We ran rev-vdW-DF2 on the reaction Al(C2H5)2* + TiBr4* → Al(C2H5)2Br* + TiBr3* on Al-terminated Al3Ti(110) (remark: a reactant or product has no intact minimum) and found that its Ti–Br distance in the transition state, breaking bond is 3.62 Å, its Al···Br distance in the TS geometry (bond making) is 2.74 Å, its rigid-slab imaginary frequency at the first-order saddle point, given as a positive number is 37 cm-1, its net atomic Bader charges summed over the adsorbate in the transition state is -1.57 e and its zero-point energy correction to the forward activation energy is -0.01 eV.

When the Al(CH3)2* + TiBr4* ⟶ Al(CH3)2Br* + TiBr3* step at the Al-terminated γ-TiAl (110) slab is calculated with rev-vdW-DF2, the Ti–Br distance in the transition state, breaking bond is 4.12 Å, the Al···Br distance in the TS geometry (bond making) is 3.04 Å, the rigid-slab imaginary frequency at the first-order saddle point, given as a positive number is 37 cm-1, the net atomic Bader charges summed over the adsorbate in the transition state is -2.10 e and the zero-point energy correction to the forward activation energy is 0.00 eV.

When the reaction TiBr4* + SiCl3* → TiBr3* + SiBrCl3* on Si/Ti-terminated C54-TiSi2(131) (axes a < b < c) is calculated with rev-vdW-DF2 (remark: close to its periodic image, so may depend on the cell's size; further bonds break past the saddle), the Ti–Br distance in the transition state, breaking bond is 3.99 Å, the Br···Si distance in the TS geometry (bond making) is 3.06 Å, the rigid-slab imaginary frequency at the first-order saddle point, given as a positive number is 21 cm-1, the net atomic Bader charges summed over the adsorbate in the transition state is -1.11 e and the zero-point energy correction to the forward activation energy is 0.01 eV.